double perovskite AgAsCl6Cs2 was studied in HSE06+D3, where its computed VBM–CBM gap equals 2.1 eV.
Within HSE06, Br4HgPb (No. 12) is found to have a computed VBM–CBM gap of 2.4 eV.
Within HSE06, SZn (No. 136) is found to have a computed VBM–CBM gap of 3.4 eV. Experimentally, SZn (β, F-43m) has a band gap of 3.6 eV (0 K).
Within HSE06, BiFTe (No. 156) is found to have a computed VBM–CBM gap of 1.5 eV.
Zn8Ga (P-31m) was studied in r2SCAN, where its computed VBM–CBM gap equals 0.0 eV.
Rb2UHfO6 (P4/mmm) was studied in HSE06, where its computed VBM–CBM gap equals 3.4 eV.
Ba(SeH)2 (P-1) was studied in r2SCAN+rVV10, where its computed VBM–CBM gap equals 3.5 eV.
CsInH4 (I41/amd) was studied in HSE06, where its computed VBM–CBM gap equals 4.8 eV.
BrPSr2 (No. 166) was studied in HSE06, where its computed VBM–CBM gap equals 2.2 eV.
Within HSE06, In6Se7Te2 (No. 8) is found to have a computed VBM–CBM gap of 1.4 eV.
Ac2CoLuO6 (No. 148) was studied in r2SCAN+U, where its computed VBM–CBM gap equals 3.2 eV.
Within r2SCAN+rVV10, I3PZn3 (No. 144) is found to have a computed VBM–CBM gap of 2.5 eV.
O2Sc3Se10Ta3 (No. 2) was studied in HSE06, where its computed VBM–CBM gap equals 1.0 eV.
Within r2SCAN, AsSZr (No. 71) is found to have a computed VBM–CBM gap of 0.0 eV.
Within r2SCAN+rVV10, Eu2SnCl6 (P-62m) is found to have a computed VBM–CBM gap of 1.0 eV.
Within HSE06, Na2Ca(CO3)2 (R-3) is found to have a computed VBM–CBM gap of 6.6 eV.